DFT results

- the reaction Rh(cyclo[CCHCHCHCH])* → Rh* + cyclo[CCHCHCHCH]* on Si-terminated MnP-type RhSi(011) (axes b < a < c): harmonic transition-state theory on optB88-vdW//rev-vdW-DF2 (remark: the same calculation in rev-vdW-DF2 missed its lab check on barriers; the saddle has no imaginary mode on a rigid slab) log10 of the forward rate constant in s⁻¹ at 200 °C -3.0, log10 of the forward rate constant in s⁻¹ at 300 °C -0.2, log10 of the forward rate constant in s⁻¹ at 400 °C 1.9, log10 of the reverse rate coefficient in s⁻¹ per surface site at 300 °C, for unit coverages of the reacting species 8.7
- t-ZrO2:Al (P42/nmc) with 6.25% Al on the cation sublattice and 1.56% charge-compensating V_O on the O sublattice, -1% biaxial strain relative to the polar phase's (001) plane, lowest-energy orientation for this phase, one Zr30Al2O63 SQS cell: r²SCAN+rVV10 average transverse effective charge Z*_T of Al 3.26 e, average transverse effective charge Z*_T of Zr 5.36 e, average transverse effective charge Z*_T of O -2.66 e
- an O vacancy with added H near the interface of amorphous HfO2 on amorphous In2O3, 0.6 Å into the amorphous In2O3 from interface 1: r2SCAN (remark: one site in one model; the passivant doesn't stay bonded at the defect; not checked against measurements) hydrogen binding energy (positive when bound, relative to the free atom) for a charge-conserving reaction at q = +1 4.06 eV
- gas-phase dissociation MoCl(NCMe)2 → Mo(NCMe)2 + Cl, NCMe: acetonitrile: B2GP-PLYP-D3(BJ)//ωB97X-D3(BJ) (remark: not checked against measurements) bond dissociation energy at 0 K 4.45 eV
- elementary step SiCl3I* → SiCl2I* + Cl* on Si-terminated MoSi2(10-11) (hexagonal phase): RPBE//rev-vdW-DF2 (remark: the surface itself rearranges; the reactant is unbound in this method, so this means little) activation energy (E_a) relative to the adsorbed reactant state 1.26 eV
- InGaZnO4 (amorphous, low density, 5.24 g/cm³), Zn atom (neighbours O at 1.91, 1.94 and 1.95 Å; nearest metal Ga at 3.02 Å; 3.47 Å from the defect) at interstitial H (charge +1; as a hydroxyl; nearest metals Zn at 2.6 Å, Zn at 2.6 Å, In at 2.8 Å, In at 2.9 Å and Ga at 3.2 Å): r²SCAN ΔSCF (remark: not checked against measurements; a learned potential made the glass; without the cell's charged background, about 0.2 eV higher per unit of positive charge) Zn 2p core-level shift (CLS) from the mean Zn binding energy in the pristine film 0.66 eV
- Hf0.5Zr0.5O2:Ce (Pca2₁, Ce on 6.25% of cation sites), (001)-oriented film, ε = +3% (biaxial), one Hf15Zr15Ce2O64 special quasirandom structure, monodomain, x1 along the long cell axis, x3 along P referenced to fluorite: PBEsol (remark: not checked against measurements) stiffness matrix element C11 142 GPa, stiffness matrix element C22 325 GPa, stiffness matrix element C33 315 GPa, stiffness matrix element C23 97 GPa, stiffness matrix element C13 43 GPa, stiffness matrix element C12 27 GPa
- second transition state in the aqueous oxidation of the Si-Si bond of Si(SiH3)2(OH)-SiH3 (a cluster model of silicon) by H2O2 with F⁻, 3 further explicit waters, etchant at 1 mol/L, its parts already together, multistep oxidation; at this point: Si-O forms, Si-Si breaks, O-O breaks and H transfer: ωB97M-V/SMD//B3LYP-D4 Si-Si WBO (bond to leaving group) 0.76, IAO atomic charge at the Si centre 0.46 e, leaving Si atom charge (IAO) 0.61 e, bond order (Wiberg) of the nascent Si–O bond 0.14
- gas-phase reaction e + RhCl2(NH2) → NH2⁺ + RhCl2 + 2e: CCSD(T)//ωB97X-D3(BJ) (remark: not checked against measurements; some of this molecule's thresholds have a large triples correction; a ground state's spin is unsure) thermodynamic threshold energy at 0 K 13.44 eV
- bare NiSi(010), in the setting Pnma, whose b is the shortest axis, C atom (bonded to 2 O and C, and to Si of the surface) of intact adsorbed EtCOOH, coverage 0.89 per nm²: r²SCAN on r²SCAN+rVV10 geometries (remark: the thin slab distorts; the surface is metastable, as it has a lower form; at best metastable, as a reacted form is lower; a bond of the surface opens) Q_Bader of C (ground state) 0.41 e, Bader atomic charge q(C) in the core-hole final state, hole charge counted -0.28 e, Bader electron gain ΔN of the adsorbate in response to core ionization (overestimates the transferred charge) 0.54
- B_In in free-standing monolayer InSe: dielectric-dependent range-separated hybrid r²SCAN (remark: such values missed their lab check) (+/0) defect level above the top of the valence band 0.47 eV, (+/0) defect level below the bottom of the conduction band 2.71 eV, charge-state transition energy E(+1/0) on the absolute vacuum scale -6.48 eV
- Ti(N(CH3)2)Cp adsorbed on Al-terminated Al3Ti(110): rev-vdW-DF2 (remark: this method missed its lab check) formation energy ΔE_f with respect to solid titanium and gaseous CH4, NH3 and H2 4.75 eV
- wurtzite Ga0.75Sc0.25N alloyed with La at 12.5% of the cation sites, 0 GPa, Ga30Sc12La6N48 quasirandom supercell, single configuration: r²SCAN+rVV10 effective number of nearest neighbors of N 3.6, mean interatomic distance from N to its bonded neighbors 2.010 Å
- wurtzite ZnO with Na on 4.17% of the cation sites and Sc on 4.17% of the cation sites, stress-free, one quasi-random Zn44Na2Sc2O48 cell: PBEsol (remark: not checked against measurements) ε_⊥^S (static, E ⊥ c) 9.57, static relative permittivity ε_r along c at constant strain 10.76
- substrate-free 1L h-BN with one adsorbed Br atom: r²SCAN+rVV10 (remark: not checked against measurements) E_f(q = 0), referenced to bulk Br 0.95 eV
- the gas-phase reaction Rh(EtCp)(CO)2 → Rh(CO)2 + EtCp: rev-vdW-DF2//PBE0-D3(BJ) (remark: not checked against measurements) molar reaction enthalpy at 298 K 360.1 kJ/mol
- SiO2(101) (α-cristobalite, single SiOH: 4.9 nm⁻²), C atom (in a molecule with no bond to the surface; bonded to 3 H and C) of intact adsorbed BuSH, at a coverage of 0.61/nm²: HSE06 ΔSCF on r²SCAN+rVV10 geometries (remark: not checked against measurements) core-level C 1s binding-energy shift (relative to C bonded to 3 H and C in gaseous BuSH) -0.71 eV
- bixbyite In2O3, nearest-neighbor O_i–H_i pair, charge +1, C1 symmetry, local vibrational mode: the 2nd highest of 4, a bend or wag of H across its bond to O: RPBE at r²SCAN's lattice ω_harm (80-site cell, 1 k-point) 1357 1/cm
- gaseous Me2SO2, name: dimethyl sulfone: PBE0-D3(BJ)//ωB97X-D3(BJ) (remark: not checked against measurements; the ion is at best metastable; a dipole-bound anion wouldn't show in this basis) adiabatic electron affinity for forming the anion as weakly bound fragments -0.50 eV
- the gas-phase dissociative ionization e⁻ + MoCl(CO)3 → MoCl(CO)2 + CO⁺ + 2 e⁻: B2GP-PLYP-D3(BJ)//ωB97X-D3(BJ) (remark: not checked against measurements; a ground state's spin is unsure) thermodynamic threshold energy at 0 K 16.14 eV
- monoclinic NbF5 (#12): rev-vdW-DF2 (remark: not checked against measurements; has imaginary modes) E_form -3.18 eV atom⁻¹; vs experiment: formation enthalpy -1810 kJ/mol (298 K)
- zinc-blende InAs (#216), Si_As, in the q = -1 charge state: r2SCAN off-center displacement of Si 0.00 Å
- pristine (0001) facet of Ru, ordered monolayer of the carboxylic acid C9H18O2 (R-COOH → RCOO* + ½ H2, R = octyl), 4.54 molecules/nm², 2 per cell: rev-vdW-DF2 (remark: not checked against measurements) average reaction energy per adsorbate (uncoated surface and gas as reference, negative = favourable) -1.97 eV, ΔE_rxn per unit area (vs uncoated surface + gas, negative if exothermic) -9.0 eV/nm², bare-substrate work function 5.34 eV
- bare β-Ga2O3(010), C atom (in C3H9Si; bonded to 3 H and Si; one of 3 alike) of the adsorbed product of the step SiMe3(NMe2) → SiMe3* + NMe2*, coverage 0.73 per nm²: HSE06 ΔSCF on r²SCAN+rVV10 geometries (remark: its lab check passed, but had no case like this; the surface is metastable, as it has a lower form; the product may have lower forms) C 1s core-electron binding energy (CEBE) from the adsorbate-free substrate's vacuum level on a scale anchored to one measured line 289.97 eV
- HfO2:Sc (Pca2₁, 6.25% cation-site substitution, 1.56% of O sites vacant for charge balance), (001)-oriented film, ε = -3% (biaxial), one Hf30Sc2O63 special quasirandom structure, monodomain, x1 along the long cell axis, x3 along P referenced to fluorite: r²SCAN+rVV10 (remark: not checked against measurements) stiffness matrix element C11 487 GPa, stiffness matrix element C22 416 GPa, stiffness matrix element C33 453 GPa, stiffness matrix element C23 168 GPa, stiffness matrix element C13 156 GPa, stiffness matrix element C12 228 GPa
- H at an interstitial site in amorphous Ga-Zn oxide (Ga:Zn = 1:1 at. ratio), average over sites: HSE06 (relaxed in HSE06) (remark: a learned potential made the glass; not checked against measurements; leaves out levels buried in the valence band, so may be too shallow; some of its traps are shallow in r2SCAN, and may ionise in a larger cell) filled Kohn-Sham defect level relative to the conduction band minimum (charge -1, as a hydroxyl beside two trapped electrons) -1.66 eV
- monoclinic (P21/c) Hf0.5Zr0.5O2 with Ca on 6.25% of the cation sites and Nb on 12.5% of the cation sites, stress-free, one quasi-random Hf13Zr13Nb4Ca2O64 cell: LDA mean static dielectric constant at fixed strain 19.6, smallest principal component of the clamped static dielectric tensor 15.8, middle principal static relative permittivity at fixed strain 20.5, maximum principal value of the clamped static dielectric tensor (constant strain) 22.5
- gas-phase insertion TS for MoF6 + SiCl2 → Mo(SiCl2F)F5, on the singlet potential energy surface: ωB97X-D3(BJ) imaginary frequency magnitude 113 1/cm, Hirshfeld charge of the first reactant fragment 0.01 e
- Si(100)-(2×1), with one OH and one H on each dimer, and every OH on the same side of the row, C atom (in C12H33HfN4; bonded to 2 H, N and C; C-N 1.45 Å, C-C 1.53 Å; one of 3 alike) of reacted Hf(NEtMe)4 (turned into C12H33HfN4 (with H from the slab, on O)), coverage 0.42 per nm²: HSE06 ΔSCF on r²SCAN+rVV10 geometries (remark: not checked against measurements; other products may be lower) XPS chemical shift of C 1s vs. C bonded to 2 H, N and C in Hf(NEtMe)4(g) -0.58 eV
- 2H-MoS2, Vac_Mo, spin state with total moment 0 μB for defect charge 0 and 1 μB for defect charge -1: r2SCAN (remark: the spin is unsure; may be a broken-symmetry spin state; such values missed their lab check) structural relaxation energy of the q = 0 state from the atomic positions of the q = -1 state 0.01 eV, mean number of phonons emitted (Huang–Rhys factor) on relaxing in charge state 0 from the charge -1 geometry 0.44, effective phonon frequency ħΩ for charge state 0 in the 0/-1 configuration coordinate diagram 24 meV, structural relaxation energy of the q = -1 state from the atomic positions of the q = 0 state 0.01 eV, mean number of phonons emitted (Huang–Rhys factor) on relaxing in charge state -1 from the charge 0 geometry 0.44, effective phonon frequency ħΩ for charge state -1 in the 0/-1 configuration coordinate diagram 25 meV
- gas-phase reaction NbCl4(NHtBu) → NbCl4 + NHtBu: PBE0-D3(BJ) reactant Nb-N distance to the leaving group 1.893 Å, overall Wiberg-Mayer bond order between the leaving ligand and the rest of the complex 1.29, compliance-based force constant of the bond that breaks 397 N/m, Bader fragment charge of the leaving ligand before dissociation -0.26 e, vertical electronic dissociation energy (unrelaxed fragments) 400 kJ/mol
- the gas-phase dissociative ionization e⁻ + CH2FCl → CH2F + Cl⁺ + 2 e⁻: r²SCAN-D4//ωB97X-D3(BJ) thermodynamic threshold energy at 0 K 16.50 eV